Calculated properties

Mg5SSe4 (I4/mmm), -0.75% biaxial strain in the (001) plane / DFT-PBEsol / elastic strain energy: 1.090 meV/atom / mean in-plane normal stress in the tension-positive convention: -1.161 GPa
AuCu₄Zr (F-43m), -1.6% biaxial strain parallel to (111) / r²SCAN+SOC / mean atomic volume: 13.5 Å3/atom
Ag₂Ba₂S₂Se (C2/m), +3% biaxial strain parallel to (001) / DFT-PBEsol / mean atomic volume: 28.3 Å3/atom
Pb3ZnS2Te2 (R3m) / N12 / me*: 0.64 m_0